Computed values

| Compound | Space group | Theory | Highest magnetic moment on any atom [μB] | Saturation magnetization [T] | Energy advantage of parallel spin alignment over the best alternative arrangement [meV per magnetic atom] |
|---|---|---|---|---|---|
| BaCoO$_2$ | Cmce | r2SCAN | 2.23 | 0.00 | -79 |
| Li$_4$GeV$_2$SiO$_{10}$ | P-4m2 | r²SCAN+U | 0.71 | 0.00 | -1 |